Simulation summary

We ran r2SCAN+rVV10 on LiPSr (space group P63/mmc) and found that its volume is 22 Å³ per atom.